{"compound": "In2MgS4", "space_group": "No. 121", "method": "r2SCAN+rVV10", "ab-plane effective electron mass [m_0]": 0.23, "m_e* along c [m_0]": 0.26}
{"compound": "MoSe4Br", "space_group": "No. 2", "method": "r2SCAN+rVV10", "electron effective mass in a direction tilted 6 degrees from the perpendicular to the ab plane [m_0]": 0.35, "electron effective mass at 14° from the b axis [m_0]": 1.1, "electron effective mass in a direction tilted 5 degrees from the a axis [m_0]": 1.7}
{"compound": "Sn2Hg3Cs2S8", "space_group": "No. 2", "method": "r2SCAN+rVV10", "electron effective mass at 7° from the b axis [m_0]": 0.23, "electron effective mass at 29° from [111] [m_0]": 0.37, "electron effective mass at 4° from [10−1] [m_0]": 0.53}
{"compound": "Pr3Si2S8Cl", "space_group": "No. 15", "method": "DFT-r2SCAN", "electron effective mass in a direction tilted 4 degrees from the perpendicular to the ab plane [m_0]": 1.4, "electron effective mass along b [m_0]": 1.8, "electron effective mass in a direction tilted 4 degrees from the a axis [m_0]": 2.4}
{"compound": "VSn2TlCl8", "space_group": "No. 2", "method": "r2SCAN+U+rVV10", "electron effective mass along b [m_0]": 2.6, "m_e* at 7° from c [m_0]": 22}
{"compound": "Ag2BaSiSe2S2", "space_group": "No. 5", "method": "r2SCAN+rVV10", "m_e* at 2° from c [m_0]": 0.19, "m_e* at 2° from the (100) plane normal [m_0]": 0.26, "electron effective mass along b [m_0]": 0.41}
{"compound": "C16H12N4O4Zn", "space_group": "No. 15", "method": "r2SCAN+rVV10", "electron effective mass in a direction tilted 13 degrees from the a axis [m_0]": 6.9, "electron effective mass in a direction tilted 13 degrees from the perpendicular to the ab plane [m_0]": 22, "electron effective mass along b [m_0]": 24}
{"compound": "MgTlLiF6", "space_group": "No. 102", "method": "DFT-r2SCAN", "ab-plane effective electron mass [m_0]": 0.76, "m_e* along c [m_0]": 0.77}
{"compound": "MoPu4O10", "space_group": "No. 166", "method": "DFT-r2SCAN", "ab-plane effective electron mass [m_0]": 9.3}
{"compound": "C11H12N2O", "space_group": "No. 4", "method": "r2SCAN+rVV10", "m_e* along [101] [m_0]": 2.5, "electron effective mass along b [m_0]": 4.1, "electron effective mass in a direction tilted 24 degrees from the a axis [m_0]": 14}
{"compound": "NpU2K3O9", "space_group": "No. 164", "method": "DFT-r2SCAN", "ab-plane effective electron mass [m_0]": 20, "m_e* along c [m_0]": 26}
{"compound": "LiNa2RbH4", "space_group": "No. 63", "method": "DFT-r2SCAN", "electron effective mass along b [m_0]": 0.52, "effective electron mass in the a direction [m_0]": 0.67, "m_e* along c [m_0]": 0.77}
{"compound": "MnAgAs2O7", "space_group": "No. 5", "method": "r2SCAN+U", "electron effective mass at 24° from [101] [m_0]": 1.4, "electron effective mass along b [m_0]": 2.0, "electron effective mass at 3° from [10−1] [m_0]": 10}
{"compound": "OsCe3I3", "space_group": "No. 11", "method": "r2SCAN+rVV10", "electron effective mass along b [m_0]": 0.54, "m_e* at 13° from the (100) plane normal [m_0]": 7.8, "m_e* at 13° from c [m_0]": 8.9}
{"compound": "WCoZn2O6", "space_group": "No. 146", "method": "r2SCAN+U", "ab-plane effective electron mass [m_0]": 1.3, "m_e* along c [m_0]": 20}
{"compound": "AgAcCl4", "space_group": "No. 12", "method": "r2SCAN+rVV10", "electron effective mass perpendicular to the ab plane [m_0]": 0.44, "electron effective mass along b [m_0]": 0.51, "effective electron mass in the a direction [m_0]": 0.64}
{"compound": "skippenite (Bi2TeSe2)", "method": "r2SCAN+rVV10", "ab-plane effective electron mass [m_0]": 0.13, "m_e* along c [m_0]": 0.78}
{"compound": "Ag2NaBr3", "space_group": "No. 139", "method": "r2SCAN+rVV10", "ab-plane effective electron mass [m_0]": 0.25, "m_e* along c [m_0]": 0.27}
{"compound": "NH4ScAs2O7", "space_group": "No. 14", "method": "DFT-r2SCAN", "m_e* at 4° from c [m_0]": 0.57, "m_e* at 4° from the (100) plane normal [m_0]": 0.65, "electron effective mass along b [m_0]": 0.68}
{"compound": "PaIn2LiSe4", "space_group": "No. 10", "method": "r2SCAN+rVV10", "electron effective mass at 5° from [101] [m_0]": 2.1, "electron effective mass along b [m_0]": 3.6, "electron effective mass at 15° from [10−1] [m_0]": 9.7}
{"compound": "PdHgRb2Cl6", "space_group": "No. 139", "method": "r2SCAN+rVV10", "ab-plane effective electron mass [m_0]": 2.1, "m_e* along c [m_0]": 0.25}
{"compound": "Sr2FeP3O12", "space_group": "No. 15", "method": "r2SCAN+U", "electron effective mass in a direction tilted 13 degrees from the perpendicular to the ab plane [m_0]": 16, "electron effective mass along b [m_0]": 22}
{"compound": "RbPaAs2", "space_group": "R-3m", "method": "r2SCAN+rVV10", "ab-plane effective electron mass [m_0]": 11, "m_e* along c [m_0]": 4.5}
{"compound": "AlLiTeSe", "space_group": "No. 9", "method": "r2SCAN+rVV10", "electron effective mass along b [m_0]": 0.36, "effective electron mass in the a direction [m_0]": 0.36, "electron effective mass perpendicular to the ab plane [m_0]": 0.49}